Simulation summary

1. KLaTi<sub>2</sub>O<sub>6</sub> in No. 225: MS2 (remark: doubtful: it includes the strain energy of another functional's geometry) ΔH<sub>f</sub> -3.10 eV per atom
2. ordered MoSe<sub>0.25</sub>Te<sub>1.75</sub> in No. 6: rev-vdW-DF2 ΔH<sub>f</sub> -0.30 eV per atom
3. Sc<sub>2</sub>FeO<sub>3</sub>S in No. 187: DFT (PBEsol) ΔH<sub>f</sub> -2.30 eV per atom
4. ordered Ga<sub>0.5</sub>Al<sub>0.5</sub>N in No. 33: MACE-MPA-0 (machine-learned potential) ΔH<sub>f</sub> -1.00 eV per atom
5. Cs2TaPAs in Immm: DFT (r2SCAN) (remark: doubtful: it includes the strain energy of another functional's geometry) ΔH<sub>f</sub> -0.12 eV per atom
6. EuNi2As2 in I4/mmm: DFT (PBE) ΔH<sub>f</sub> -0.75 eV per atom
7. YInGa2N4 in R3m: PET-MAD-S 1.6 (machine-learned potential) ΔH<sub>f</sub> -0.49 eV per atom
8. Cu<sub>3</sub>Sb<sub>2</sub>P<sub>4</sub> in No. 215: MACE-MPA-0 (machine-learned potential) ΔH<sub>f</sub> 0.29 eV per atom
9. NbTaGe2 in P4/mmm: SCAN (remark: doubtful: it includes the strain energy of another functional's geometry) ΔH<sub>f</sub> -0.03 eV per atom
10. cubic perovskite YPd<sub>3</sub>B: DFT (PBEsol) ΔH<sub>f</sub> -0.63 eV per atom
11. Sc<sub>3</sub>AlO<sub>6</sub> in No. 146: optB86b-vdW (remark: doubtful: it includes the strain energy of another functional's geometry) ΔH<sub>f</sub> -3.62 eV per atom
12. Mg<sub>2</sub>CaSn<sub>2</sub>S<sub>5</sub> in No. 139: DFT (r2SCAN) (remark: doubtful: it includes the strain energy of another functional's geometry) ΔH<sub>f</sub> -1.25 eV per atom
13. CaTiO3 in R3m: AM05 ΔH<sub>f</sub> -3.22 eV per atom; vs experiment: CaTiO3 (Pnma): formation enthalpy = -1660.6 kJ/mol, or -3.4422 eV/atom (298 K)
14. rock-salt CaO in Fm-3m: r2SCAN+D3(BJ) ΔH<sub>f</sub> -3.27 eV per atom; vs experiment: formation enthalpy = -634.9 kJ/mol (cubic, 298 K)
15. Rb2Fe6O7 in Pnnm: PBE+U ΔH<sub>f</sub> -1.46 eV per atom
16. YSc<sub>2</sub>InN<sub>4</sub> in No. 25: DFT (PBEsol) ΔH<sub>f</sub> -1.43 eV per atom